Formula & Space group & Method & Result \\
\hline
Ti3CuNa3S8 & R-3m, no. 166 & DFT-r2SCAN & mean Bader charge (Na) 0.86 e; mean Bader charge (Cu) 0.74 e; mean Bader charge (Ti) 1.85 e; mean Bader charge (S) -1.11 e \\
NiCa2AsO6 & P21/m, no. 11 & r²SCAN+U & mean Bader charge (Ca) 1.60 e; mean Bader charge (Ni) 1.47 e; mean Bader charge (As) 2.84 e; mean Bader charge (O) -1.25 e \\
ordered ZrVGe0.5Si0.5 & P4mm, no. 99 & DFT-r2SCAN & mean Bader charge (Zr) 1.30 e; mean Bader charge (V) 0.54 e; mean Bader charge (Ge) -1.81 e; mean Bader charge (Si) -1.87 e \\
TlBaCu2Cl6 & C2/c & r²SCAN+U+rVV10 & mean Bader charge (Tl) 0.77 e; mean Bader charge (Ba) 1.62 e; mean Bader charge (Cu) 0.81 e; mean Bader charge (Cl) -0.67 e \\
RuCr4Nb5 & P4/mmm, no. 123 & DFT-r2SCAN & mean Bader charge (Nb) 0.51 e; mean Bader charge (Cr) -0.33 e; mean Bader charge (Ru) -1.21 e \\
Al3ZnZr12 & P4/mmm, no. 123 & DFT-r2SCAN & mean Bader charge (Zr) 0.43 e; mean Bader charge (Zn) -1.37 e; mean Bader charge (Al) -1.27 e \\
Ca2MgAg4Ga3 & P-4m2 & DFT-r2SCAN & mean Bader charge (Ca) 1.42 e; mean Bader charge (Mg) 1.47 e; mean Bader charge (Ag) -0.89 e; mean Bader charge (Ga) -0.25 e \\
Pt6Ni5Nb & Cmmm, no. 65 & DFT-r2SCAN & mean Bader charge (Nb) 1.68 e; mean Bader charge (Ni) 0.32 e; mean Bader charge (Pt) -0.55 e \\